According to DFT-r2SCAN, La5Sc4In4 in I4/m has a number of electrons outside the atoms per formula unit of 0.28.
At the r2SCAN+rVV10 level, CsCrP2Se4S3 in C2 shows a CBM effective mass of 3.60 mₑ.